Calculations on the (C_Al–O_i) defect complex in corundum (Al2O3) (charge -3, C1 symmetry, local vibrational mode: the highest of 3, shared by the defect's O and C) with r2SCAN (remark: its lab check passed, but had no case like this) yield a harmonic frequency ω of 1647 cm-1, a harmonic frequency with ¹³C substituted for ¹²C at the defect C atom of 1608 cm-1 and a harmonic wavenumber after ¹⁶O → ¹⁸O isotopic substitution of the defect's oxygen of 1615 cm-1. With r2SCAN, we obtain for the (C_Si–O_i) defect complex in diamond cubic Si (charge 0, Cs symmetry, local vibrational mode: the highest of 5, an asymmetric Si-O-Si stretch) a harmonic frequency ω of 1121 cm-1, an ω_harm (64-site cell, 1 k-point) of 1130 cm-1 and a harmonic wavenumber after ¹⁶O → ¹⁸O isotopic substitution of the defect's oxygen of 1070 cm-1. With RPBE at r2SCAN's lattice, we obtain for the (Si_Hf–Sn_Hf) defect complex in monoclinic HfO2 (charge -2, C1 symmetry, local vibrational mode: the 2nd highest of 3) (remark: its lab check passed, but had no case like this; the structure may be metastable in r2SCAN) a harmonic frequency ω of 861 cm-1. Calculations on the band of the rock of NH2 bonded to two Si (one mode per cell) at the reacting site after the step N-H* + MoF6 → N-MoF5* + HF on (0001)-oriented β-Si3N4 with 6.0 NH2 and 6.0 NH surface species per nm² (1.5 nm² surface cell) with rev-vdW-DF2 (remark: such values missed their lab check in r2SCAN+rVV10; the product may have lower forms; less sure, as it couples to atoms that were held) yield a harmonic frequency ω of 767 cm-1. With PBEsol, we obtain for the band of the bend of GeH bonded to three Ge (6 modes per cell) at the reacting site before the step Ge-H* + MoO2Cl2 → Ge-MoO2Cl* + HCl on 2×1-reconstructed (100) face of germanium with one hydrogen atom chemisorbed on every dimer atom (1.3 nm² surface cell) an ω_harm (intensity-weighted mean) of 526 cm-1. With r2SCAN+rVV10, we obtain for the band of the Hf-Cl stretch of Cl bonded to Hf (one mode per cell) at the reacting site after the step HfCl4 → HfCl3* + Cl* on bare α-quartz SiO2(0001), closed by siloxane bridges (1.4 nm² surface cell) (remark: such values missed their lab check in r2SCAN+rVV10; the product may have lower forms) a harmonic frequency ω of 388 cm-1.